crystal & system & method & remark & initial-state oxygen 1s core-electron binding energy minus its mean value in the film without defects [eV] & O 1s binding energy shift without final-state effects, relative to the same atom in the absence of the defect [eV] \\
\hline
amorphous InGaZnO$_4$ with a low mass density of 5.53 g cm⁻³ & O atom (bonded to 2 In, 1 Ga and 1 Zn; 2.27 Å from the defect) at interstitial H (charge -1; as a hydroxyl; nearest metals Zn at 2.4 Å, Ga at 2.5 Å, In at 2.5 Å, In at 2.8 Å and Ga at 3.2 Å) & r2SCAN meta-GGA & not checked against measurements; a learned potential made the glass; metals trap two of the electrons, and in HSE06 such forms are almost never as stable as charge +1; includes a lasting rearrangement of the glass; without the cell's charged background, about 0.2 eV higher per unit of positive charge; with the core hole its sign may differ & 0.29 & -0.04 \\